First-principles data

- cubic InP (indium(III) phosphide) [F-43m], Ni_In at the In core of the perfect 60° dislocation, Burgers vector 1/2⟨110⟩, line along ⟨110⟩, glide plane (111), core structure: glide set, with a 5/7 ring and a single period, one defect per 16.7 Å of line: r2SCAN meta-GGA distance between Ni and its closest neighboring atom at the core, charge 0 2.20 Å, net atomic charge of Ni at the dislocation core from Löwdin population analysis, charge state 0 0.66 e, m_Hirshfeld(Ni) at the dislocation core, q = 0 0.60 μB, separation between the most favourable binding site and the centre of the dislocation core in charge state 0 3.0 Å, percentage excess in Voronoi volume, in the pristine core, at its preferred site in charge state 0 2.7 %